DFT results

Task: estimate the revPBE result for Cu2 Zn1 (space group I4/mmm) (biaxially strained by -1% in the (001) plane).
Answer: density of states within about 0.2 eV of the Fermi energy 0.306 states/eV per atom, average electron speed at the Fermi level 10.63 10⁵ m/s, E(ε) − E(0) 0.250 meV/atom and mean in-plane normal stress in the tension-positive convention -0.492 GPa